Simulation summary

tetragonal Bi1 Br2 La1 O2 (P4mm) by r2SCAN+rVV10 → calculated electronic band gap 2.49 eV
trigonal B2 Cs2 O7 Sb2 (P-3m1) by DFT-HSE06 → calculated electronic band gap 4.18 eV
monoclinic Br1 Ca1 Se1 (C2/m) by DFT-HSE06 → calculated electronic band gap 1.79 eV
orthorhombic As1 F5 Tl2 (Cmcm) by r2SCAN+rVV10 → calculated electronic band gap 3.95 eV
tetragonal Mg1 Ru4 Sc5 (P4/mmm) by DFT-r2SCAN → calculated electronic band gap 0.00 eV
FeV2O4 (I41/a) by r2SCAN+U → calculated electronic band gap 1.05 eV
orthorhombic Fe1 Sc3 Zr1 (Pnma) by DFT-r2SCAN → calculated electronic band gap 0.00 eV
monoclinic O4 Pu1 Rb2 Sr1 (P2/m) by DFT-HSE06 → calculated electronic band gap 3.33 eV
MgHfSn2 (R-3m) by DFT-r2SCAN → calculated electronic band gap 0.00 eV
GdZn3As3 (P63/mmc) by DFT-HSE06 → calculated electronic band gap 0.64 eV
Sc3CoIr2Sn3 (P-62m) by DFT-r2SCAN → calculated electronic band gap 0.00 eV
BaMgB2O5 (C2) by DFT-HSE06 → calculated electronic band gap 6.17 eV
triclinic C₇H₁₁NO₄S (P-1) by DFT-HSE06 → calculated electronic band gap 5.21 eV
tetragonal Al6 Cr1 O16 Sr4 (I-4m2) by DFT-HSE06 → calculated electronic band gap 4.07 eV
Sr2NpPuO6 (P21/c) by DFT-HSE06 → calculated electronic band gap 2.44 eV
orthorhombic In3 Sc4 Sn1 (Pmma) by DFT-r2SCAN → calculated electronic band gap 0.00 eV